Calculations on Ca4CdO5 (space group C2/m) with DFT (r2SCAN) yield an average Bader volume of Ca of 11.4 Å³, an average Bader volume of Cd of 15.1 Å³ and an average Bader volume of O of 15.0 Å³.
Calculations on SrBiF7 (space group P21/m) with DFT (r2SCAN) yield an average Bader volume of Sr of 16.4 Å³, an average Bader volume of Bi of 11.3 Å³ and an average Bader volume of F of 13.7 Å³.
With DFT (r2SCAN), we obtain for TiTaFeIr (space group F-43m) an average Bader volume of Ti of 9.3 Å³, an average Bader volume of Ta of 13.9 Å³, an average Bader volume of Fe of 13.7 Å³ and an average Bader volume of Ir of 22.6 Å³.
Calculations on PdCuAuZn (space group F-43m) with DFT (r2SCAN) yield an average Bader volume of Pd of 16.3 Å³, an average Bader volume of Cu of 11.1 Å³, an average Bader volume of Au of 18.7 Å³ and an average Bader volume of Zn of 10.8 Å³.
With r2SCAN+U, we obtain for Sr2FePdO6 (space group R-3) an average Bader volume of Sr of 15.4 Å³, an average Bader volume of Fe of 7.0 Å³, an average Bader volume of Pd of 10.3 Å³ and an average Bader volume of O of 12.1 Å³.
With DFT (r2SCAN), we obtain for Ca3Ag4Zn4 (space group C2/m) an average Bader volume of Ca of 14.9 Å³, an average Bader volume of Ag of 27.6 Å³ and an average Bader volume of Zn of 20.7 Å³.
With DFT (r2SCAN), we obtain for Y2Ni2Si (space group C2/c) an average Bader volume of Y of 15.6 Å³, an average Bader volume of Ni of 18.1 Å³ and an average Bader volume of Si of 21.2 Å³.
With r2SCAN+rVV10, we obtain for C18H22N2O6 (space group C2) an average Bader volume of C of 8.0 Å³, an average Bader volume of H of 6.3 Å³, an average Bader volume of O of 16.3 Å³ and an average Bader volume of N of 10.8 Å³.
Calculations on Y2Au3Al (space group Fmmm) with DFT (r2SCAN) yield an average Bader volume of Y of 15.3 Å³, an average Bader volume of Au of 28.4 Å³ and an average Bader volume of Al of 11.4 Å³.
With r2SCAN+rVV10, we obtain for AgAlSe2 (space group P-4m2) an average Bader volume of Ag of 23.1 Å³, an average Bader volume of Al of 6.4 Å³ and an average Bader volume of Se of 33.7 Å³.
Calculations on ScCoSi (space group Pnma) with DFT (r2SCAN) yield an average Bader volume of Sc of 10.5 Å³, an average Bader volume of Co of 15.3 Å³ and an average Bader volume of Si of 17.7 Å³.
Calculations on Ca2NiCoN2 (space group P42/mnm) with DFT (r2SCAN) yield an average Bader volume of Ca of 12.6 Å³, an average Bader volume of Ni of 17.6 Å³, an average Bader volume of Co of 18.0 Å³ and an average Bader volume of N of 13.8 Å³.
With DFT (r2SCAN), we obtain for Ti2In5 (space group P4/mbm) an average Bader volume of Ti of 13.3 Å³ and an average Bader volume of In of 24.9 Å³.
Calculations on NbNi3Zn2 (space group P4/mmm) with DFT (r2SCAN) yield an average Bader volume of Nb of 13.9 Å³, an average Bader volume of Ni of 12.7 Å³ and an average Bader volume of Zn of 11.2 Å³.
Calculations on CaNiPdP2 (space group I-4m2) with DFT (r2SCAN) yield an average Bader volume of Ca of 12.4 Å³, an average Bader volume of Ni of 12.7 Å³, an average Bader volume of Pd of 17.0 Å³ and an average Bader volume of P of 17.5 Å³.
Calculations on Ba3NCl3 (space group C2/m) with r2SCAN+rVV10 yield an average Bader volume of Ba of 29.9 Å³, an average Bader volume of N of 21.5 Å³ and an average Bader volume of Cl of 36.9 Å³.
With DFT (r2SCAN), we obtain for Y2MgAg (space group Fm-3m) an average Bader volume of Y of 20.1 Å³, an average Bader volume of Mg of 25.0 Å³ and an average Bader volume of Ag of 37.4 Å³.
Calculations on NaAg(NO3)2 (space group C2/c) with DFT (r2SCAN) yield an average Bader volume of Na of 8.6 Å³, an average Bader volume of Ag of 19.5 Å³, an average Bader volume of N of 5.9 Å³ and an average Bader volume of O of 14.5 Å³.
With DFT (r2SCAN), we obtain for TmScO2Se (space group P2_1/m) an average Bader volume of Tm of 13.2 Å³, an average Bader volume of Sc of 9.7 Å³, an average Bader volume of O of 12.8 Å³ and an average Bader volume of Se of 34.5 Å³.
With DFT (r2SCAN), we obtain for K3Cu3Th2S7 (space group Cmcm) an average Bader volume of K of 20.8 Å³, an average Bader volume of Cu of 13.7 Å³, an average Bader volume of Th of 20.5 Å³ and an average Bader volume of S of 30.1 Å³.
Calculations on C17H15BrN2O3 (space group P-1) with r2SCAN+rVV10 yield an average Bader volume of C of 9.6 Å³, an average Bader volume of H of 6.2 Å³, an average Bader volume of O of 15.7 Å³, an average Bader volume of N of 12.1 Å³ and an average Bader volume of Br of 38.5 Å³.
With DFT (r2SCAN), we obtain for Ac2UAs2N2 (space group C2/m) an average Bader volume of Ac of 24.4 Å³, an average Bader volume of U of 18.0 Å³, an average Bader volume of As of 33.0 Å³ and an average Bader volume of N of 15.1 Å³.
Calculations on SeI2Cl6 (space group C2/c) with r2SCAN+rVV10 yield an average Bader volume of Se of 16.4 Å³, an average Bader volume of I of 39.4 Å³ and an average Bader volume of Cl of 30.4 Å³.
With DFT (r2SCAN), we obtain for ScTi2Fe9 (space group R-3m) an average Bader volume of Sc of 10.9 Å³, an average Bader volume of Ti of 11.2 Å³ and an average Bader volume of Fe of 14.3 Å³.
Calculations on CrFe2Ni6 (space group Fmmm) with DFT (r2SCAN) yield an average Bader volume of Cr of 9.9 Å³, an average Bader volume of Fe of 10.7 Å³ and an average Bader volume of Ni of 11.3 Å³.
With DFT (r2SCAN), we obtain for ScTiCo2 (space group P4/mmm) an average Bader volume of Sc of 10.0 Å³, an average Bader volume of Ti of 10.7 Å³ and an average Bader volume of Co of 18.3 Å³.
Calculations on HfZrFeCu (space group F-43m) with DFT (r2SCAN) yield an average Bader volume of Hf of 15.3 Å³, an average Bader volume of Zr of 14.7 Å³, an average Bader volume of Fe of 19.0 Å³ and an average Bader volume of Cu of 17.4 Å³.
With DFT (r2SCAN), we obtain for Rh2ZrSb (space group P6_3/mmc) an average Bader volume of Rh of 18.9 Å³, an average Bader volume of Zr of 13.9 Å³ and an average Bader volume of Sb of 19.7 Å³.
With DFT (r2SCAN), we obtain for Y2PdAu (space group P4/mmm) an average Bader volume of Y of 15.6 Å³, an average Bader volume of Pd of 27.9 Å³ and an average Bader volume of Au of 30.0 Å³.
Calculations on NiP4O12 (space group C2/c) with r2SCAN+U yield an average Bader volume of Ni of 7.4 Å³, an average Bader volume of P of 2.9 Å³ and an average Bader volume of O of 15.6 Å³.
Calculations on C9H18B10 (space group P-1) with r2SCAN+rVV10 yield an average Bader volume of C of 11.1 Å³, an average Bader volume of H of 9.0 Å³ and an average Bader volume of B of 5.6 Å³.
Calculations on FrMnF3 (space group R-3m) with r2SCAN+U yield an average Bader volume of Fr of 36.7 Å³, an average Bader volume of Mn of 10.0 Å³ and an average Bader volume of F of 15.3 Å³.